Within r²SCAN+rVV10, a surface Mo atom (bonded to 10 Mo, and to W and Cl of the adsorbate; level with the adsorbate-free surface's top heavy atom) beside reacted WCl6 (split into Cl2W (on Mo) and 4 × Cl (on Mo)) on pristine Mo(110) (coverage 0.89 per nm²) (remark: other products may be lower) is found to have a shortest bond length Mo-Mo of 2.65 Å, a longest bond length Mo-Mo of 3.21 Å, a bond length Mo-W (to the adsorbate) of 2.58 Å and a bond length Mo-Cl (to the adsorbate) of 2.61 Å.